GaAlP2 (space group R3m), +2.4% biaxial strain in the (0001) plane / PET-OMAD-S (machine-learned potential) / energy relative to the unstrained cell 12.41 meV/atom / mean in-plane stress, positive in tension 3.957 GPa
CuPt-ordered GaAlAs2 (space group R3m), +2.4% biaxial strain in the (0001) plane / GGA-PBE / energy relative to the unstrained cell 11.76 meV/atom / mean in-plane stress, positive in tension 3.252 GPa
Ti4CrC5 (titanium chromium carbide) (space group No. 166), biaxial ε∥ = -1.5%, (0001) plane / GGA-PBE / energy relative to the unstrained cell 7.775 meV/atom / mean in-plane stress, positive in tension -8.785 GPa
WMo4 intermetallic (space group No. 69), biaxial ε∥ = -1%, (001) plane / EAM (force field) / energy relative to the unstrained cell 4.810 meV/atom / mean in-plane stress, positive in tension -4.985 GPa
HfZrO4 (space group P-4m2), -2% biaxial strain in the (001) plane / GGA-PBEsol / energy relative to the unstrained cell 17.34 meV/atom / mean in-plane stress, positive in tension -12.63 GPa
La3In (space group P63/mmc), -3.6% biaxial strain in the (10-10) plane, other dimensions held / GGA-PBEsol (remark: doubtful) / energy relative to the unstrained cell 26.63 meV/atom
zirconium titanate (space group No. 31), biaxial ε∥ = -1.6%, (010) plane / GGA-PBEsol / energy relative to the unstrained cell 4.449 meV/atom / mean in-plane stress, positive in tension -2.182 GPa
bismuth trifluoride (space group No. 62), biaxial ε∥ = -3%, (001) plane / GGA-PBE / energy relative to the unstrained cell 10.79 meV/atom / mean in-plane stress, positive in tension -3.648 GPa